DFT results

ScInN2 [No. 12], +4.5% isotropic strain within the (001) plane | MACE-MPA-0 (machine-learned potential) | volume: 12.9 Å³ per atom
VS2, sheet | GGA-PBEsol | lowest optical phonon at the zone centre (negative if imaginary): 207.3 cm⁻¹
AlB2N3 [No. 38], P = 3 GPa | r²SCAN | computed band gap: 3.73 eV
GeSi2O6 [No. 21], -0.75% axial strain in the [001] direction | rigid-ion Morse (force field) | volume: 14.9 Å³ per atom
Co2NiSi6 [No. 71], +1% axial strain in the [001] direction | GGA-PBEsol | longest distance from Ni to its first shell of neighbours: 2.338 Å | mean transverse strain: -0.289 %
Al3B5As8 [No. 8], +2% isotropic strain within the (010) plane | DFT-LDA | volume: 17.3 Å³ per atom
CsRbHfI6 [No. 216] | PET-OMat-S (machine-learned potential) | formation energy: -1.37 eV per atom
Sc4GeO8 [No. 12], in the unit cell of Ga4GeO8 | DFT-LDA | mean electron effective mass: 1.99 electron masses
2H-Si, +2.4% axial strain in the [0001] direction | DFT-LDA | mean electron effective mass: 0.27 electron masses [experimental value: unstrained Si (phase not stated): electron mass 0.19 m_e (light electrons (smaller of two masses))]
Zn2NBr, 2D sheet, -2% in-plane biaxial strain | PBEsol+SOC | computed band gap: 0.53 eV
MgZnO2 [No. 160] | DFT-LDA (remark: doubtful: it includes the strain energy of another functional's geometry) | formation energy: -2.32 eV per atom
CsK4 [No. 12] | r²SCAN (remark: doubtful) | density of states at the Fermi level: 0.712 states/eV per atom
CrGaS2I2 [No. 25] | r²SCAN | largest spin moment on one atom: 2.804 μB
TiPtSe4 [P-3m1] | DFT-LDA | density of states within about 0.2 eV of the Fermi level: 0.305 states/eV per atom
VRuSi [F-43m], on the lattice of VNiSi | GGA-PBEsol | mean distance to the nearest neighbour: 2.352 Å | mean distance from the Ru site to its 8 nearest neighbours: 2.352 Å
MgCd4O5 [No. 82] | GGA-PBEsol | formation energy: -1.35 eV per atom
Mg2HfSiO6 [No. 146] | SevenNet-0 (machine-learned potential) (remark: without LO-TO splitting) | highest zone-center phonon frequency: 691 cm⁻¹
HfZrTi2Si8 [Cm], +1% biaxial strain in the (001) plane | GGA-PBE | lattice constant a: 7.308 Å | lattice constant b: 7.314 Å | lattice constant c: 7.276 Å | density: 5.206 g/cm³ | mean distance to the nearest neighbour: 2.558 Å | shortest distance from Si to its first shell of neighbours: 2.421 Å
AgO [P42/mmc], +0.8% biaxial strain in the (001) plane | GGA-PBE | lowest optical phonon at the zone centre (negative if imaginary): 112.5 cm⁻¹
Y6AlN7 [No. 12] | SevenNet-l3i5 (machine-learned potential) | formation energy: -1.52 eV per atom
TaW4GeSi9 [No. 107] | r²SCAN | density of states within about 0.4 eV of the Fermi level: 0.172 states/eV per atom
ZrTaGe2 [Pmm2], at 2.5 GPa | GGA-PBEsol | computed band gap: 0.00 eV
GeBrI [No. 156] | DFT-LDA | computed band gap: 1.96 eV
MgSn3O4 [No. 6] | PET-OMat-S (machine-learned potential) (remark: without LO-TO splitting) | highest zone-center phonon frequency: 551 cm⁻¹
CoClI, 2D sheet | HSE | net magnetic moment: 1.00 μB per atom
Mn2AuZn [No. 123], +3.38% shear, axes [001] and [110] | GGA-PBEsol | computed band gap: 0.00 eV
cubic Laves phase MgZn2, starting from the Fd-3m phase | revTPSS (remark: doubtful: it includes the strain energy of another functional's geometry) | energy relative to the P63/mmc structure: -0.09 meV/atom
Al2PAs [No. 160] | HSE | computed smallest direct gap: 2.905 eV
KLaZr2O6 [No. 51], +0.75% isotropic strain within the (001) plane | CHGNet 0.3.0 (machine-learned potential) | energy relative to the unstrained cell: 1.025 meV/atom | mean in-plane stress, positive in tension: 1.487 GPa
β-GaSe [P63/mmc] | PBE+D3(BJ) | lowest optical phonon at the zone centre (negative if imaginary): 19.02 cm⁻¹
zinc-blende CdSe [F-43m] | GGA-PBEsol | shear modulus (Hill average): 15.67 GPa | Young's modulus (Hill average): 42.78 GPa | energy relative to the wurtzite structure: -1.13 meV/atom [experimental value: CdSe (F-43m): Young's modulus 53 GPa (film, on GaSb (211)B substrate, nanoindentation); CdSe (P63mc): shear modulus 15.3 GPa]
C [Fd-3m] | DFT-LDA | computed band gap: 4.08 eV [experimental value: band gap 5.47 eV (diamond, 300 K)]